Simulation summary

[r²SCAN+rVV10] (101)-oriented alpha-cristobalite SiO2 with 4.9 Q3 Si-OH surface sites per nm², band of the rock of CH3 bonded to N (mixed with the antisymmetric deformation of CH3 bonded to N; the higher in wavenumber of 2 such; 3 modes per cell) at the reacting site after the step Al-O-H* + Hf(NMe2)4 → Al-O-Hf(NMe2)3* + HNMe2 (earlier: AlMe3 monomer binds at O-H and loses Me as CH4, then H2O replaces the grafted group's Me with OH, releasing CH4 (twice)), 1.6 nm² supercell (remark: such values missed their lab check in r2SCAN+rVV10; the product may have lower forms): ω_harm (lowest mode of the band) = 1254 1/cm, upper end of the band's harmonic frequency range = 1282 1/cm